First-principles data

Within HSE, the (110) surface of Mg3TiNi4 (P4/mmm) (6.3 Å film) is found to have a vacuum work function of 4.09 eV.
CrNb2Ta2N5 (I4mm) was studied in GGA-PBEsol (remark: not the ground state), where its transverse elastic wave velocity in the polycrystal equals 3.732 km s⁻¹ and its θ_D^el equals 572.5 K.
Within DD-r2SCANH, P on the Se site in antifluorite disodium selenide (1 in every 8 substituted) (remark: doubtful: the k-mesh, or the interpolation on it, may be too coarse) is found to have a calculated maximum gap around the Fermi energy of 1.573 eV and a calculated HOMO-LUMO gap of 1.573 eV.
Re on the Pt site in L12 AgPt3 (1 in every 24 substituted) was studied in r2SCAN+D3(BJ)-ATM, where its DOS near E_F (about ±0.4 eV) equals 0.783 states/eV per atom.
Within r²SCAN, ilmenite cadmium metastannate is found to have a Hill shear modulus of 49.97 GPa, an E_VRH of 135.1 GPa, an elastic constant C11 of 274.4 GPa, an elastic constant C12 of 143.8 GPa, an elastic constant C13 of 99.22 GPa and an elastic constant C33 of 185.1 GPa.
Within r2SCAN+SOC, WTaN (100) (P4/nmm) (slab thickness = 9.2 Å) is found to have a DOS near E_F (about ±0.2 eV) of 0.506 states/eV per atom.
Within HSE, GaCoMn (100) (I4mm) (slab thickness = 5.9 Å) is found to have a calculated E_gap of 0.00 eV.
Within r²SCAN, Al2Sr3Ge2 (Immm) is found to have a DOS near E_F (about ±0.2 eV) of 0.254 states/eV per atom.